Crystal & Case & Functional & Remark & log10(reaction probability per collision from the gas) at 300 °C, site blocking by the layer ignored \\
\hline
reaction Mo(CH2CHCH2)Cp(CO)2* → Mo(CH2CHCH2)(CO)2* + (Cp)* on Mo(110) precovered with 2.9 CH2CHCH2 per nm² & 1.75 nm² cell & harmonic transition-state theory on RPBE//rev-vdW-DF2 & the layer rearranges into a higher form than its reference, and a lower one may exist; the search may have missed a lower arrangement of the layer; a lower path may have been missed; only an estimate, as no saddle converged; may be too fast, as any rise to the separated fragments isn't counted; DFT didn't follow the whole path & -32.3 \\